Simulation summary

compound & space group & system & method & work function [eV] \\
\hline
monoclinic PtPdTeSe$_{3}$ & Pc & (010) face, 6.0 Å film & DFT-PBEsol & 4.6 \\